First-principles data

compound, symmetry, method, dNN(Ag–Ag) [Å], Mg–Ag nearest-neighbor distance [Å], Ag–In nearest-neighbor distance [Å]
Mg4Ag3In2, C2/m, r2SCAN, 2.84, 2.93, 2.97